[r2SCAN] Sc2ZrN2 [#71], (1 0 3) face: surface energy = 1.51 J/m²
[HSE06] Cu2InSe2S [#9]: mean atomic volume = 22.1 A^3/atom